Computed values

Task: estimate the r2SCAN meta-GGA result for the (1 1 1) face of MnGaAl2 in I4/mmm.
Answer: specific surface energy 1.03 J/m2

Task: estimate the r2SCAN meta-GGA result for the (3 2 1) face of CaW2Al4 in I4/mmm.
Answer: specific surface energy 1.89 J/m2

Task: estimate the r2SCAN+rVV10 result for the (1 1 0) face of HfTeO5 in C2/c (remark: may be polar).
Answer: specific surface energy 1.61 J/m2

Task: estimate the r2SCAN meta-GGA result for the (0001) face of VIrBe4 in P63mc.
Answer: specific surface energy 2.62 J/m2

Q: What does r2SCAN+rVV10 give for the (2 0 -1) face of AuNb2Se6 in C2/m?
A: The specific surface energy is 0.20 J/m2.

Q: What does r2SCAN meta-GGA give for the (10-13) surface of ScCu3Ga2 in P63/mmc?
A: The specific surface energy is 1.44 J/m2.

Task: estimate the r2SCAN meta-GGA result for the (11-1) surface of PbBiVO5 in C2/m.
Answer: specific surface energy 0.32 J/m2

Q: What does r2SCAN+rVV10 give for the (1 0 5) face of scheelite-type hafnium germanate?
A: The specific surface energy is 1.80 J/m2.

Task: estimate the r2SCAN meta-GGA result for the (2 1 0) face of ScAsS in Pnma.
Answer: specific surface energy 0.58 J/m2

Task: estimate the r2SCAN+rVV10 result for the (4 0 -1) face of Sc2SnTe4 in C2/m.
Answer: specific surface energy 0.35 J/m2

Task: estimate the r2SCAN meta-GGA result for the (0 0 1) face of Hf4Zr3N8 in C2/m.
Answer: specific surface energy 1.56 J/m2

Q: What does r2SCAN+rVV10 give for the (2 1 0) face of CaTi2SnO6 in Pmc21?
A: The specific surface energy is 1.08 J/m2.

Task: estimate the r2SCAN meta-GGA result for the (10-14) face of Nb3O in R-3c.
Answer: specific surface energy 2.09 J/m2

Task: estimate the r2SCAN+rVV10 result for the (112) surface of NbI4 in Cmc21 (remark: may be polar).
Answer: specific surface energy 0.28 J/m2

Q: What does r2SCAN+rVV10 give for the (1 0 2) face of PbSnS3 in Pnma?
A: The specific surface energy is 0.41 J/m2.

Q: What does r2SCAN+rVV10 give for the (1 3 0) face of Cs3LuI6 in C2 (remark: perhaps lowered by a distortion)?
A: The specific surface energy is 0.17 J/m2.